Calculated properties

With r²SCAN, we obtain for orthorhombic CdHg₃STe₃ in Amm2, #38 (biaxial ε∥ = +2%, (001) plane) a distance from S to its farthest first-shell neighbor of 2.660 Å and a (001) out-of-plane strain of -2.965 %.